Crystal & Space group & Functional & Remark & ΔH$_{mix}$ relative to LiZrCu$_4$ (F$\bar{4}$3m) and LiZrAu$_4$ (F$\bar{4}$3m) [meV per atom] \\
\hline
LiZrCuAu$_3$ & R3m & MACE-MPA-0 (machine-learned potential) & doubtful: the cell and its end members may not have kept one structure & -62.54 \\